With r2SCAN, we obtain for Y3AgAu2 in P4/mmm a Fermi-level DOS including spin-orbit effects of 0.51 per eV per atom. With r2SCAN, we obtain for rhombohedral Rb₂Pt₃NpO₁₂ in R3̄m, no. 166 a Fermi-level DOS including spin-orbit effects of 0.18 per eV per atom. With r2SCAN, we obtain for NiPt2Ag in R-3m a Fermi-level DOS including spin-orbit effects of 0.70 per eV per atom. Calculations on rhombohedral Ba₂Sn₇ in R3̄m, no. 166 with r2SCAN yield a Fermi-level DOS including spin-orbit effects of 0.58 per eV per atom. With r2SCAN, we obtain for tetragonal Tm₂Pd₂Pb in P4/mbm, no. 127 a Fermi-level DOS including spin-orbit effects of 0.52 per eV per atom. With r2SCAN, we obtain for trigonal ordered Zr₀.₇₅Ti₀.₂₅Sb₀.₅As₀.₅ in P3m1, no. 156 a Fermi-level DOS including spin-orbit effects of 0.31 per eV per atom. With r2SCAN, we obtain for Er5Ni2Te2 in Cmcm a Fermi-level DOS including spin-orbit effects of 0.79 per eV per atom. With r2SCAN, we obtain for orthorhombic Sc₄PdSnO in Cmcm, no. 63 a Fermi-level DOS including spin-orbit effects of 0.45 per eV per atom. With r2SCAN+rVV10, we obtain for trigonal Cs₃AgPb₂Br₉ in P3̄m1, no. 164 a Fermi-level DOS including spin-orbit effects of 0.32 per eV per atom. With r2SCAN, we obtain for tetragonal Ti₅CoSb₂ in I4/mcm, no. 140 a Fermi-level DOS including spin-orbit effects of 0.94 per eV per atom. Calculations on Cu11Sb3 in Amm2 with r2SCAN yield a Fermi-level DOS including spin-orbit effects of 0.21 per eV per atom. With r2SCAN, we obtain for Ba6Pd2AgAu in R3 a Fermi-level DOS including spin-orbit effects of 0.49 per eV per atom. With r2SCAN, we obtain for AlSn4 in P2/c a Fermi-level DOS including spin-orbit effects of 0.46 per eV per atom. Calculations on tetragonal ZrAu in P4/nmm, no. 129 with r2SCAN yield a Fermi-level DOS including spin-orbit effects of 0.52 per eV per atom. Calculations on tetragonal La₂AuAl₇ in P4mm, no. 99 with r2SCAN yield a Fermi-level DOS including spin-orbit effects of 0.24 per eV per atom. With r2SCAN, we obtain for hexagonal TbPt₂Sn in P6₃/mmc, no. 194 a Fermi-level DOS including spin-orbit effects of 0.44 per eV per atom.